Calculated properties

Bi2CdO6 (P321) by r2SCAN => bulk modulus B_0 121 GPa
Nb₃Sc₁₁O₂₄ (P1) by r2SCAN => bulk modulus B_0 182 GPa
SnCdAs₂ (P4̄m2) by r²SCAN+rVV10 => bulk modulus B_0 58 GPa
CH₂N₆O₂ (P1̄) by r²SCAN+rVV10 => bulk modulus B_0 16 GPa
FeNaF₃ (Pnma) by r²SCAN+U => bulk modulus B_0 71 GPa
Ta2Ru3 (I4/mmm) by r2SCAN => bulk modulus B_0 253 GPa
Mn₂LaGe₂ (I4/mmm) by r2SCAN => bulk modulus B_0 79 GPa
C₁₅H₁₁NOS₂ (P1̄) by r²SCAN+rVV10 => bulk modulus B_0 11 GPa
Ru₂CaGeN (Cmcm) by r2SCAN => bulk modulus B_0 158 GPa
ZnCuV (Cmme) by r2SCAN => bulk modulus B_0 144 GPa
Zr₂ScMgN₄ (Imma) by r2SCAN => bulk modulus B_0 215 GPa
IrNaCs₂H₆ (P3̄m1) by r2SCAN => bulk modulus B_0 12 GPa